Calculated properties

- NaBiO2 (P2/c): DFT-r2SCAN electric field gradient (EFG) V_zz at sodium nuclei -1.04 ×10²¹ V/m², EFG asymmetry parameter η at the Na site 0.17, magnitude of C_Q(Na) 2.62 MHz, highest pure quadrupole resonance frequency of sodium 1.32 MHz, electric field gradient (EFG) V_zz at bismuth nuclei -59.5 ×10²¹ V/m², EFG asymmetry parameter η at the Bi site 0.73
- NiO8PbSe2 (R-3, no. 148): r2SCAN+U hole effective mass in the ab plane 4.9 m_0, hole mass parallel to the c-axis 12 m_0
- CrFeGa2Rh4 (P4/mmm, no. 123): DFT-r2SCAN R at λ = 450 nm 54 %, R at λ = 550 nm 54 %, R at λ = 633 nm 54 %, R at λ = 650 nm 54 %
- ScCo2Zn4 (I4/mmm): DFT-r2SCAN highest spin moment in any atom-centred sphere 1.73 μ_B
- Ga3N8Sr8 (C2/m, no. 12): DFT-r2SCAN elastic modulus c11 108 GPa, elastic modulus c12 40.5 GPa, elastic modulus c13 21.8 GPa, elastic modulus c22 131 GPa, elastic modulus c23 45.7 GPa, elastic modulus c33 97.0 GPa
- CuRh4Sc5 (P4/mmm, no. 123): DFT-r2SCAN optical dielectric constant (real part, 633 nm) -6.1, imaginary relative permittivity (2nk) at 633 nm 8.5
- phosphorus heptabromide (Pnma, no. 62): r2SCAN+rVV10 electron effective mass along c 0.96 m_0, electron effective mass along the b axis 1.1 m_0, electron m* (∥ a) 3.3 m_0
- C3Hf5Sn2 (R-3m, no. 166): DFT-r2SCAN volume-specific absorption cross-section σ_abs/V of a small sphere in H₂O (400–700 nm) 15 μm²/μm³, volume-specific absorption cross-section σ_abs/V of a small sphere in H₂O (700–1350 nm) 6.6 μm²/μm³
- Pd5Pt4Sc4 (I4/m, no. 87): DFT-r2SCAN mean Bader basin volume V_Bader of Sc 9.8 Å3, mean Bader basin volume V_Bader of Pd 17.8 Å3, mean Bader basin volume V_Bader of Pt 20.8 Å3
- Li2In2SiS6 (Cc): DFT-r2SCAN VB1–VB2 splitting 0.00 eV
- Ag4Al2CaMg (R-3m, no. 166): DFT-r2SCAN interband contribution to ε_2 at 3 eV 10, interband contribution to ε_2 at 5 eV 3.5
- C8H16FeN4Na2O4S2 (P21/c): r2SCAN+rVV10 conduction-band mass along the layers 9.4 m_0, conduction-band density-of-states effective mass 6.4 m_0, electron effective density of states (Nc) at 300 K 4.1e+20 cm⁻³, E_CB2 − E_CB1 0.00 eV, density-of-states mass m_d* for holes 24 m_0, effective density of states in the valence band at 300 K 3e+21 cm⁻³
- Cl5NaSnTl2 (Cmc21, no. 36): r2SCAN+rVV10 volume 29 Å³ per atom
- Ca3In2Zn9 (Immm, no. 71): DFT-r2SCAN mean net atomic charge of Ca from Bader analysis 1.37 e, mean net atomic charge of Zn from Bader analysis -0.40 e, mean net atomic charge of In from Bader analysis -0.23 e
- ordered W0.75Mo0.25 (R-3m, no. 166): DFT-r2SCAN electronic density of states N(E_F) with SO coupling 0.40 per eV per atom
- Sm2US5 (Pnma): r2SCAN shifted to the HSE06 gap index of refraction for a-polarized light (589 nm) 2.89, refractive index along the b axis at 589 nm 2.99, refractive index n in the crystallographic c direction at λ = 589 nm 2.94
- C5Nb6O (C2/m, no. 12): DFT-r2SCAN Drude plasma frequency 4.40 eV, RMS Fermi velocity 4.38 ×10⁵ m/s, resistivity–mean free path product (ρλ) 12.0 ×10⁻¹⁶ Ω m², minimum plasma frequency 3.73 eV, maximum Drude plasma frequency 5.26 eV, ρ × λ (best axis) 8.56 ×10⁻¹⁶ Ω m²
- BaGdKMo3O12 (C2, no. 5): DFT-r2SCAN Gd 4f electron count per atom (filled states) 7.1, occupied Gd 4f band center relative to the valence band maximum -2.33 eV, Mo 4d electron count per atom (filled states) 3.4, occupied Mo 4d band center relative to the valence band maximum -3.62 eV, O 2p electron count per atom (filled states) 4.8, occupied O 2p band center relative to the valence band maximum -1.91 eV
- AsSb2SeSn4 (Fmm2, no. 42): r2SCAN+rVV10 width of the energy range where the principal components of Re ε differ in sign 0.00 eV, mean imaginary part of the interband dielectric function from 800 to 2500 nm 45
- CePm2S6Tl3 (C2/m, no. 12): r2SCAN+rVV10 m_n* at 8° to the bc-plane normal 4.2 m_0, conduction-band effective mass at 8° from the c axis 6.7 m_0, electron effective mass along the b axis 8.5 m_0
- CsK3In2Cl6 (C2/m): r2SCAN+rVV10 shifted to the HSE06 gap static refractive index n(0) 1.77, high-frequency relative permittivity 3.13, 589 nm refractive index 1.82, static electronic birefringence 0.004, birefringence Δn at 589 nm 0.003, ν_d 20
- potassium μ-oxo-bis(pentachlororuthenate(IV)) (I4/mmm, no. 139): r2SCAN+rVV10 conduction-band density-of-states effective mass 20 m_0, electron effective density of states (Nc) at 300 K 2.3e+21 cm⁻³, E_CB2 − E_CB1 0.00 eV, effective mass (holes) 2.8 m_0, density-of-states mass m_d* for holes 5.4 m_0, effective density of states in the valence band at 300 K 3.1e+20 cm⁻³
- AlGaPt4Sc2 (P-3m1, no. 164): DFT-r2SCAN formation energy from the elements -1.2 eV per atom
- NPdTi3 (Cmcm, no. 63): DFT-r2SCAN mean net atomic charge of Ti from Bader analysis 1.31 e, mean net atomic charge of Pd from Bader analysis -1.98 e, mean net atomic charge of N from Bader analysis -1.95 e